Simulation summary

The (100) facet of Zn3SSeTe (space group Imm2) (film 4.0 angstroms in thickness) was studied in HSEsol, where its VBM depth below vacuum equals 5.79 eV.

A freestanding sheet of GaAlSeS (space group P3m1) (thickness 1 layer) was studied in HSE06+D3 (remark: doubtful), where its VBM depth below vacuum equals 6.08 eV.

Within HSE06, the (100) facet of LiCaBi (space group Pnma) (film 15.4 angstroms in thickness) is found to have a VBM depth below vacuum of 3.67 eV.

The (11-20) facet of SnGe4SSe4 (space group R3m) (film 5.9 angstroms in thickness) was studied in r2SCAN, where its VBM depth below vacuum equals 5.35 eV.

Within TASK, the (010) facet of lithium azide (LiN3) (space group C2/m) (film 6.6 angstroms in thickness) is found to have a VBM depth below vacuum of 6.27 eV.

The (111) surface of Rb2ZrBr6 (space group Fm-3m) (18.4 Å film) was studied in r2SCAN+rVV10, where its VBM depth below vacuum equals 6.56 eV.

Within PBEsol, the (100) surface of Li2SrGeS4 (space group I-42m) (13.0 Å film) is found to have a VBM depth below vacuum of 6.41 eV.

The (11-20) facet of SrPdF6 (space group R-3m) (film 3.6 angstroms in thickness) was studied in PBEsol, where its VBM depth below vacuum equals 8.11 eV.

A freestanding sheet of W2MoS4Te2 was studied in HSE06 (remark: doubtful), where its VBM depth below vacuum equals 5.05 eV.

The (11-20) facet of KZnSb (space group P63/mmc) (film 4.5 angstroms in thickness) was studied in PBEsol, where its VBM depth below vacuum equals 3.70 eV.

Within HSEsol, the (11-20) facet of RbCrSe2 (space group P-3m1) (film 5.7 angstroms in thickness) (remark: doubtful: the run may have ended in a false, metastable or unconverged electronic or spin state) is found to have a VBM depth below vacuum of 4.00 eV.

The (110) facet of Na4GaI5 (space group C2/m) (film 8.6 angstroms in thickness) was studied in vdW-DF2, where its VBM depth below vacuum equals 5.52 eV.

Within r2SCAN+D3(BJ), the (110) surface of Sr2Ta2O7 (space group C2/m) (5.6 Å film) is found to have a VBM depth below vacuum of 6.67 eV.

The (101) facet of CsHS (space group I4/m) (film 6.0 angstroms in thickness) was studied in rMS-RPBEl, where its VBM depth below vacuum equals 4.39 eV.

Within PBEsol, a neutral tellurium-on-sulfur antisite in a sheet of In3Ga3STe5 (simulation box of 60 atoms) (remark: doubtful) is found to have a VBM depth below vacuum of 5.10 eV.

The (11-20) surface of CsO3Br (space group R3m) (16.1 Å film) was studied in HSE06, where its VBM depth below vacuum equals 7.38 eV.

Within HISS, the (11-20) facet of RbTlI2 (space group R3m) (film 14.7 angstroms in thickness) is found to have a VBM depth below vacuum of 5.91 eV.

A freestanding sheet of AsP3 (space group Cm) (number of layers: 4) was studied in r2SCAN+rVV10 (remark: doubtful), where its VBM depth below vacuum equals 5.59 eV.

Within SOGGA, the (010) surface of SrCa5O6 (space group C2/m) (15.4 Å film) is found to have a VBM depth below vacuum of 3.66 eV.

Within r2SCAN+SOC, the (100) facet of Cs2HfCl4Br2 (space group C2/m) (film 19.1 angstroms in thickness) is found to have a VBM depth below vacuum of 6.36 eV.

Within r2SCAN+D3(BJ), a freestanding sheet of Ga4Se3S (space group Cm) (thickness 1 layer) (remark: doubtful) is found to have a VBM depth below vacuum of 6.18 eV.

Within r2SCAN+D3(BJ)-ATM, the (100) facet of BaI4 (space group P-1) (film 23.0 angstroms in thickness) is found to have a VBM depth below vacuum of 6.25 eV.

A freestanding sheet of Sb2SeTe2 (space group P21/m) (thickness 1 layer) was studied in HSE12s, where its VBM depth below vacuum equals 5.48 eV.

The (010) facet of SrYCuS3 (space group P21/m) (film 7.7 angstroms in thickness) was studied in HISS, where its VBM depth below vacuum equals 5.78 eV.